Computed values

With r2SCAN, we obtain for ScPd4Sn [C2/m] an unscreened Drude ħω_p of 4.19 eV, a lowest bare plasma energy over all polarisations of 3.86 eV, a plasmonic figure of merit −ε′/ε″ at 633 nm of 0.26, a solar energy absorption of an opaque layer of 42 %, a visible light transmittance of a 10 nm film of 30 % and a hyperbolic spectral bandwidth Δ(ħω) of 0.00 eV. Calculations on Zn5Sc4Ba [P4/mmm, no. 123] with r2SCAN yield an unscreened Drude ħω_p of 3.69 eV, a lowest bare plasma energy over all polarisations of 2.51 eV, a lowest plasmon energy ħω_pl of 11.88 eV, a plasmonic figure of merit −ε′/ε″ at 633 nm of 0.04, a solar energy absorption of an opaque layer of 45 % and a visible light transmittance of a 10 nm film of 28 %. Calculations on Al3RuSc4 [P4/mmm, no. 123] with r2SCAN yield an unscreened Drude ħω_p of 3.11 eV, a lowest bare plasma energy over all polarisations of 2.99 eV, a lowest plasmon energy ħω_pl of 14.23 eV, a solar energy absorption of an opaque layer of 46 %, a visible light transmittance of a 10 nm film of 19 % and a hyperbolic spectral bandwidth Δ(ħω) of 0.00 eV. Calculations on YNiZn [Pnma] with r2SCAN yield an unscreened Drude ħω_p of 3.88 eV, a lowest bare plasma energy over all polarisations of 2.52 eV, a lowest plasmon energy ħω_pl of 13.78 eV, a plasmonic figure of merit −ε′/ε″ at 633 nm of 0.20, a solar energy absorption of an opaque layer of 37 % and a visible light transmittance of a 10 nm film of 23 %.